[HISS] nitrogen replacing a dangling-bond carbon atom back-bonded to three silicon atoms close to the interface of SiO2 with the polar surfaces of 4H-SiC, 0.9 Å into the 4H-SiC from interface 2, the C face, (000-1), of 4H-SiC against SiO2 (remark: one site in one model; not checked against measurements): passivation reaction energy (negative if exothermic) exchanging atoms with N2 molecules and graphite (Fermi level at mid-gap of 4H-SiC) = -3.24 eV